{"compound": "K5NaO2Br2", "space_group": "Amm2", "method": "derived from HSE06 under pressure (with r2SCAN+rVV10's cells and pressures)", "absolute value of the hydrostatic deformation potential of the HSE06 band gap [eV]": 2.12}